DFT results

When Ba4Zn5As2O6 [I4/mmm] is calculated with r²SCAN, the formation energy from the elements is -1.74 eV/atom.
When barium platinum boride (BaPt3B2) [P6/mmm] is calculated with GGA-PBE, the formation energy from the elements is -0.37 eV/atom.
We ran r²SCAN on double perovskite La2MgSnO6 and found that its formation energy from the elements is -3.08 eV/atom.
We ran r2SCAN+D4 on rhodium telluride (RhTe3) [C2/m] and found that its formation energy from the elements is -0.33 eV/atom.
As measured, HgI2 (β (yellow, monoclinic)) has a formation enthalpy of -102.9 kJ/mol (298.15 K). When mercury iodide (HgI2) [Pnma] is calculated with HSE06+D3, the formation energy from the elements is -0.34 eV/atom.
We ran GGA-PBEsol on potassium cadmium tin sulfide (K2CdSnS4) [C2] and found that its formation energy from the elements is -0.86 eV/atom.
We ran r²SCAN on lithium titanium arsenide (LiTiAs) [Pnma] and found that its formation energy from the elements is -0.82 eV/atom.
We ran r²SCAN on InTiO3I [R-3] and found that its formation energy from the elements is -2.27 eV/atom.
When Hg2WO4 (phase not stated) is measured, the formation enthalpy is -958 kJ/mol (298 K). When Hg2WO4 [P2/c] is calculated with r²SCAN, the formation energy from the elements is -1.43 eV/atom.
We ran r²SCAN on kagome FeSn [P6/mmm] and found that its formation energy from the elements is 0.07 eV/atom.
We ran r²SCAN on lanthanum copper silicide (LaCu2Si2) [I4/mmm] and found that its formation energy from the elements is -0.61 eV/atom.
When lithium calcium yttrium nitride (LiCaYN2) [P3m1] is calculated with r2SCAN+rVV10, the formation energy from the elements is -1.23 eV/atom.